Calculations on MgNiO2 in R-3m, rhombohedral (temperature: 300, grain: 20, mass of: Mg, mass: 58.7) with Boltzmann equation in r2SCAN+U, with Mg's mass set to 58.7 (remark: without scattering by spins) yield a lattice thermal conductivity along b at 300 K by the Boltzmann equation in r2SCAN+U, with one element's mass changed of 25.18 W/(m K), a lattice thermal conductivity along c at 300 K by the Boltzmann equation in r2SCAN+U, with one element's mass changed of 26.14 W/(m K) and a mean lattice thermal conductivity in grains of 20 nm at 300 K by the Boltzmann equation in r2SCAN+U, with one element's mass changed of 8.22 W/(m K).